Calculated properties

MoS$_2$, knocked-on molybdenum atom, 2H polytype, bonded to 6 S, 150-atom cell at 0 K, at r2SCAN+rVV10's lattice, kicked along [-1 0.5 0.5 0.29], 24° from pointing at a bonded neighbour, on a line that passes 1.0 Å from the S atom 2.2 Å ahead, one trajectory after a recoil of 20.6 eV
functional: HSE06 on r²SCAN geometries
remark: not checked against measurements; run without spin, though a magnetic state lies lower
stored defect energy after relaxation: 9.38 eV

BN, knocked-on boron atom, hexagonal BN structure, bonded to 3 N, 192-atom cell at 0 K, at r2SCAN+rVV10's lattice, kicked about 3° off [10-10], 59° from pointing at a bonded neighbour, on a line that passes 0.1 Å from the N atom 2.9 Å ahead, one trajectory after a recoil of 67.5 eV
functional: PBEsol on r²SCAN geometries
remark: not checked against measurements
stored defect energy after relaxation: 8.78 eV